First-principles data

HSE06 run on Ba4Sr3Ca2 (space group C2/m, #12) finished: calculated E_gap = 0.00 eV
rev-vdW-DF2 run on Al4InGaSe6 (space group Cm, #8) finished: mean atomic volume = 25.8 Å3/atom